Within r2SCAN ΔSCF on r2SCAN+rVV10 geometries, a C atom (in C2F3O2; bonded to 2 O and C) of reacted CF3COOH (split into C2F3O2 (on Hf) and H (on O)) on hydroxylated monoclinic HfO<sub>2</sub>(-111) surface (2.3 terminal OH/nm², 2.3 bridging OH/nm²) (areal coverage of 0.76 per square nanometer) (remark: not checked against measurements; other products may be lower) is found to have a C 1s chemical shift in the initial-state approximation, referenced to carbon bonded to 2 O and one C in the free CF<sub>3</sub>COOH molecule of -0.09 eV.
Within r2SCAN ΔSCF on r2SCAN+rVV10 geometries, a C atom (bonded to 3 H and N; one of 4 alike) of intact adsorbed SiMe2(NMe2)2 on Co(0001) (clean surface) (areal coverage of 1.19 per square nanometer) (remark: not checked against measurements) is found to have an initial-state part of the C 1s shift (relative to C bonded to 3 H and N in gaseous SiMe2(NMe2)2, after adding the adsorbate-free surface's work function) of 2.08 eV.
A C atom (bonded to 3 H and C; 2.4 Å above the adsorbate-free surface's top heavy atom) of intact adsorbed Si(OEt)4 on Ru(0001), with a quarter layer of O in hcp hollows (2×2) (coverage 0.99 per nm²) was studied in r2SCAN ΔSCF on r2SCAN+rVV10 geometries (remark: not checked against measurements), where its initial-state part of the C 1s shift (relative to C bonded to 3 H and C in gaseous Si(OEt)4, after adding the adsorbate-free surface's work function) equals 1.30 eV.
Within r2SCAN ΔSCF on r2SCAN+rVV10 geometries, a C atom (in CO; bonded to O, and to Si of the surface) of reacted Mo(CO)6 (split into C5MoO5 (on Si) and CO (on Si)) on bare Si(100) in the p(2×2) buckled-dimer reconstruction (areal coverage of 0.85 per square nanometer) (remark: not checked against measurements; other products may be lower) is found to have an initial-state part of the C 1s shift (relative to C bonded to O and Mo in gaseous hexacarbonylmolybdenum) of 1.32 eV.
Within r2SCAN ΔSCF on r2SCAN+rVV10 geometries, a C atom (bonded to H and 2 C) of intact adsorbed hexafluoroacetylacetone (enol) on bare Si<sub>0.5</sub>Ge<sub>0.5</sub>(100) in the p(2×2) buckled-dimer reconstruction (areal coverage of 0.82 per square nanometer) (remark: not checked against measurements; one random arrangement of the alloy) is found to have an initial-state part of the C 1s shift (relative to C bonded to H and 2 C in gaseous Hhfac) of -0.22 eV.
A C atom (in CHCl2HfO2; bonded to H and 2 O) of the adsorbed product of the step O-HfCl3* + HCOOH → O-HfCl2(O2CH)* + HCl (earlier: HfCl4 binds at O-H and loses Cl as HCl) on α-cristobalite SiO2(101) with 4.9 single silanols per nm² (coverage 0.61 per nm²) was studied in r2SCAN ΔSCF on r2SCAN+rVV10 geometries (remark: not checked against measurements; the product may have lower forms), where its initial-state part of the C 1s shift (relative to C bonded to H and 2 O in gaseous HCOOH) equals 0.88 eV.
Within r2SCAN ΔSCF on r2SCAN+rVV10 geometries, a C atom (in C9H24HfN3; bonded to 3 H and N; one of 3 alike) of the adsorbed product of the step Hf(NEtMe)4 → Hf(NEtMe)3* + NEtMe* on pristine TiN (100) facet (areal coverage of 0.86 per square nanometer) (remark: not checked against measurements; the product may have lower forms) is found to have an initial-state part of the C 1s shift (relative to C bonded to 3 H and N in gaseous Hf(NEtMe)4, after adding the adsorbate-free surface's work function) of 0.63 eV.
Within r2SCAN ΔSCF on r2SCAN+rVV10 geometries, a C atom (bonded to 3 H and N; one of 2 alike) of intact adsorbed Me2NNH2 on Cu(111) (clean surface) (areal coverage of 1.14 per square nanometer) (remark: not checked against measurements) is found to have an initial-state part of the C 1s shift (relative to C bonded to 3 H and N in gaseous Me2NNH2, after adding the adsorbate-free surface's work function) of 1.99 eV.